With DFT-PBEsol, we obtain for O on C's site in 4H-SiC (space group P63mc) (4H polytype, hexagonal (h) C site, charge +2) a distance from O to Si (the 3 nearest Si) of 2.00 Å, a stretching force constant between O and Si (the 3 nearest Si) of -1.6 eV/Å², a distance from O to Si (the 4th nearest Si) of 2.02 Å and a stretching force constant between O and Si (the 4th nearest Si) of -1.8 eV/Å².